## Al2 O3, Al PKA, corundum-type, 6-fold O coordination, 190-atom cell, T = 0 K, single 88.7 eV recoil event along [1 -0.1 -0.9 0.02], 42° from the vector to a bonded neighbor, aimed to pass 0.5 Å from the Al atom 2.8 Å ahead
r²SCAN molecular dynamics results
number of surviving Al vacancies: 1
number of surviving O vacancies: 0.00
final N_int + N_off-site + N_antisite: 2
like-atom replacement count: 0.00
final PKA displacement: 0.2 Å

## Al1 N1 [P63mc, #186], Al PKA, wurtzite structure, bonded to 4 N, 192-atom cell at 0 K, kicked along [-0.7 1 -0.3 0.12], 50° from pointing at a bonded neighbour, on a line that passes 0.8 Å from the Al atom 3.0 Å ahead, one trajectory after a recoil of 39.1 eV
r²SCAN molecular dynamics results
number of surviving Al vacancies: 1
number of surviving N vacancies: 0.00
final N_int + N_off-site + N_antisite: 2
like-atom replacement count: 1
final PKA displacement: 4.2 Å